Mg$_6$Pd$_2$Cu (space group P-3m1, no. 164), (11-20)-oriented surface, film thickness 6.9 Å by r²SCAN -> WF 3.9 eV
ordered Hg$_{0.4}$Zn$_{0.6}$Se (space group Cm, no. 8), $\mathrm{Te_{Se}}$ defect (site 2 of 5), 1 out of 15 by r²SCAN -> length of lattice vector a 13.83 Å, b lattice parameter 4.150 Å, lattice parameter c 10.20 Å, mean dopant–neighbour distance over the 4 closest atoms 2.661 Å, ΔV/V (per-atom volumes) 1.423 %
Ca6Sn2NF (space group I4/mmm), As substituting for Sn, 1 in 6 by r²SCAN -> theoretical widest gap in the density of states around E$_F$ 0.376 eV, theoretical energy separation between the highest filled and lowest empty states 0.000 eV
SiBi$_3$S$_6$ (space group Cmc2$_1$, no. 36) by PBEsol -> length of lattice vector a 10.84 Å, b lattice parameter 13.68 Å, lattice parameter c 6.591 Å
ordered NaBr$_{0.2}$I$_{0.8}$ (space group I4/mmm, no. 139) by r²SCAN+SOC (remark: doubtful: it includes the strain energy of another functional's geometry) -> formation energy -1.6 eV/atom
GeSi$_5$ (space group Amm2, no. 38), $\mathrm{Ga_{Ge}}$ defect, 1 out of 12 by r²SCAN+rVV10+SOC (remark: doubtful: it includes the strain energy of another functional's geometry) -> energy of substitution 0.3 eV
Pt$_5$SnP (space group P4/mmm, no. 123), $\mathrm{Ni_{Pt}}$ defect (11-fold site), 1 out of 20 by PBEsol -> energy of substitution 0.0 eV
MgNiO3 (space group R-3), (0001) surface, 4.5 Å film by r²SCAN+rVV10 -> surface energy σ 1.4 J/m^2
Ir$_2$ZnGa (space group P4/mmm, no. 123), (110)-oriented surface, film thickness 12.7 Å by PBEsol -> surface energy σ 2.1 J/m^2
NiCu$_2$Sn$_4$ (space group C2/m, no. 12), (001)-oriented surface, film thickness 10.3 Å by BEEF-vdW -> theoretical band-gap energy 0.0 eV
Mg2Ag2BiSb (space group Imma) by r²SCAN -> formation energy -0.2 eV/atom
CoPd5As (space group P4/mmm), neutral Pd vacancy (12-fold site), 28-atom cell, from the pure elements by SevenNet-0 (machine-learned potential) -> defect formation enthalpy ΔH$_f$ 1.3 eV
RuRh$_2$Pt$_6$ (space group C2/m, no. 12), (001)-oriented surface, film thickness 7.8 Å by r²SCAN-L -> WF 4.6 eV
Sc$_9$Ga$_3$O$_2$ (space group P-3m1, no. 164), $\mathrm{Al_{Ga}}$ defect (site 2 of 2), 1 out of 6 by HSE06 -> energy of substitution 0.3 eV
SrSn$_5$Te$_6$ (space group C2/m, no. 12), (010)-oriented surface, film thickness 13.5 Å by HISS -> theoretical min. direct gap 1.092 eV
Nb2MoVS8 (space group P-6m2), Sb substituting for S (site 1 of 4), 3.12% Sb by r²SCAN+D3(BJ) -> electronic density of states near the Fermi level (within about 0.4 eV) 0.332 states/eV per atom, spin polarization near E$_F$ -20.85 %, total magnetic moment per cell 7.068 μ_B, maximum site-projected spin moment 1.002 μ_B
Ca$_3$STe$_2$ (space group P-3m1, no. 164), (11-20)-oriented surface, film thickness 8.6 Å by HSE06 -> conduction band minimum below the vacuum level 2.2 eV
Sc$_3$Ru$_2$Al (space group P4/mmm, no. 123) by PBEsol -> volume 17 Å³/atom
Co$_2$NiAg (space group P4mm, no. 99) by r²SCAN (remark: doubtful: it includes the strain energy of another functional's geometry) -> formation energy 0.2 eV/atom
Pt4PdNi5 (space group P4/mmm), (101) surface, 10.6 Å film by HSE06 -> theoretical band-gap energy 0.0 eV
ordered Mg$_{0.5}$Cd$_{0.5}$Te (space group R3m, no. 160) by HSE12 -> theoretical band-gap energy 2.4 eV
Ti$_7$Ni$_3$ (space group P6$_3$mc, no. 186) by HSE06 -> theoretical band-gap energy 0.0 eV
WCrB2 (space group I41md), (100) surface, 4.5 Å film by PBEsol -> net magnetization 0.1 μ_B/atom
Pb3S2I2, (110) film, about 12 Å thick (on the ordered crystal's own axes), with Sr for the outermost Pb by PBEsol -> ⟨d$_{NN}$⟩ 2.873 Å, thickness t measured between outermost atomic centres 10.35 Å, nearest-neighbour distance from a substitution site to the rest of the slab 2.878 Å
ordered Sn$_{0.25}$Ge$_{0.75}$Se$_2$ (space group C2, no. 5) by BEEF-vdW -> formation energy -0.3 eV/atom
BaCaMg (space group I4mm, no. 107), $\mathrm{Zn_{Mg}}$ defect, 1 out of 9 by r²SCAN -> electronic density of states near the Fermi level (within about 0.4 eV) 1.015 states/eV per atom
FePtCu$_2$ (space group I-4m2, no. 119) by PBEsol+DMFT -> highest long-lived on-site d-electron moment in the paramagnetic (PM) phase 2.664 μ_B, largest instantaneous d-shell magnetic moment 2.828 μ_B
CrCuAl (space group P4/nmm, no. 129), (110)-oriented surface, film thickness 8.3 Å by r²SCAN -> ⟨d$_{NN}$⟩ 2.398 Å, z$_{max}$ − z$_{min}$ of the slab's atomic positions 6.559 Å, shortest interatomic distance d$_{min}$ 2.216 Å
TlScO$_2$ (space group Ima2, no. 46) by sX-LDA -> theoretical band-gap energy 3.2 eV
Cd$_3$PbTa$_4$O$_{14}$ (space group R-3m, no. 166) by HSE06 -> D$_{calc}$ 8.605 g/cm³, ⟨d$_{NN}$⟩ 2.049 Å, length of lattice vector a 7.392 Å, lattice parameter c 18.26 Å, avg. distance from Pb to its 2 NNs 2.507 Å, avg. distance from Cd to its 2 NNs 2.200 Å
ErHCl (space group R-3m), sheet, 1 layer by HSE06+D3(BJ) -> theoretical band-gap energy 0.0 eV
IrNiCuAlGa$_2$ (space group I4mm, no. 107) by r²SCAN -> formation energy -0.4 eV/atom